- tetragonal Hf2FeNi9 (P4/mmm, #123): MACE-MPA-0 (machine-learned potential) softest optical mode frequency at q = 0 (negative if unstable) 85.37 cm⁻¹
- Pd2Pt3Ni2 (I4mm): HISS net magnetization 0.57 μ_B/atom